{"formula": "TiNbCo2", "sg": "Pmm2, orthorhombic", "xc": "SevenNet-0 (machine-learned potential)", "ΔEf [eV atom⁻¹]": -0.24}
{"formula": "Sr2ZrTiO6", "sg": "P4/mmm, tetragonal", "xc": "GGA-PBEsol", "remark": "doubtful: it includes the strain energy of another functional's geometry", "ΔEf [eV atom⁻¹]": -3.28}
{"formula": "Fe3CoNi8", "sg": "P2/m, monoclinic", "xc": "rVV10", "remark": "doubtful: it includes the strain energy of another functional's geometry", "ΔEf [eV atom⁻¹]": -0.07}
{"formula": "HfTa2Nb2C5", "sg": "R-3m", "xc": "WC", "remark": "doubtful: it includes the strain energy of another functional's geometry", "ΔEf [eV atom⁻¹]": -0.79}
{"formula": "V3ReS8", "sg": "Pmm2", "xc": "PBE+D3(BJ)", "ΔEf [eV atom⁻¹]": -0.97}
{"formula": "ordered Zr0.5Hf0.5O2", "sg": "P-4m2, tetragonal", "xc": "r²SCAN", "remark": "doubtful: it includes the strain energy of another functional's geometry", "ΔEf [eV atom⁻¹]": -3.82}
{"formula": "Fe2RuPd2Ni3", "sg": "Pmm2", "xc": "PET-OMat-S (machine-learned potential)", "ΔEf [eV atom⁻¹]": 0.05}
{"formula": "GeSiO4", "sg": "F-43m", "xc": "r²SCAN", "remark": "doubtful", "ΔEf [eV atom⁻¹]": -2.34}
{"formula": "AuCrSe2", "sg": "P-3m1", "xc": "MACE-MPA-0 (machine-learned potential)", "ΔEf [eV atom⁻¹]": -0.13}
{"formula": "Gd6Cu7Zn16", "sg": "I-42m", "xc": "PBE+U", "ΔEf [eV atom⁻¹]": -0.28}
{"formula": "MgCdW2O6", "sg": "Pmn21, orthorhombic", "xc": "GGA-PBEsol", "ΔEf [eV atom⁻¹]": -1.81}
{"formula": "cubic perovskite neodymium aluminum oxide", "measured": "NdAlO3 (perovskite, R-3c): formation enthalpy = -1794.1 kJ/mol (298 K)", "xc": "GGA-PBEsol", "remark": "not the ground state", "ΔEf [eV atom⁻¹]": -3.34}
{"formula": "Cu2AlGaS4", "sg": "P-3m1, trigonal", "xc": "GGA-PBE", "ΔEf [eV atom⁻¹]": -0.54}
{"formula": "ordered Nb0.5Ta0.5Co", "sg": "P4/mmm, tetragonal", "xc": "r2SCAN+rVV10", "remark": "doubtful: it includes the strain energy of another functional's geometry", "ΔEf [eV atom⁻¹]": -0.18}
{"formula": "β-quartz germanium(IV) oxide", "measured": "GeO2 (phase not stated): formation enthalpy = -538 kJ/mol (298 K)", "xc": "PBE+D3(BJ)", "remark": "doubtful: it includes the strain energy of another functional's geometry", "ΔEf [eV atom⁻¹]": -1.57}
{"formula": "Fe9NiSn2", "sg": "Cmmm", "xc": "MACE-MPA-0 (machine-learned potential)", "ΔEf [eV atom⁻¹]": 0.11}
{"formula": "HgSbNI2", "sg": "Amm2, orthorhombic", "xc": "PET-OMat-S (machine-learned potential)", "remark": "doubtful: it includes the strain energy of another functional's geometry", "ΔEf [eV atom⁻¹]": 0.37}
{"formula": "Ti3WSi8", "sg": "Amm2, orthorhombic", "xc": "LDA", "remark": "doubtful: it includes the strain energy of another functional's geometry", "ΔEf [eV atom⁻¹]": -0.37}
{"formula": "Mn4CoNi3Ge4", "sg": "Pm, monoclinic", "xc": "GGA-PBE", "ΔEf [eV atom⁻¹]": -0.23}
{"formula": "Mn3Co3Ga2", "sg": "P-4m2, tetragonal", "xc": "GGA-PBEsol", "ΔEf [eV atom⁻¹]": -0.07}
{"formula": "GeHfCSn", "sg": "R3m, rhombohedral", "xc": "rev-vdW-DF2", "ΔEf [eV atom⁻¹]": 0.19}
{"formula": "YAlGa4N6", "sg": "Cm, monoclinic", "xc": "GGA-PBE", "ΔEf [eV atom⁻¹]": -0.75}
{"formula": "SrYFe2O5", "sg": "I4/mmm, tetragonal", "xc": "PBE+U", "ΔEf [eV atom⁻¹]": -2.59}
{"formula": "CuFePCl", "sg": "Pmm2", "xc": "MACE-MPA-0 (machine-learned potential)", "remark": "doubtful: it includes the strain energy of another functional's geometry", "ΔEf [eV atom⁻¹]": -0.10}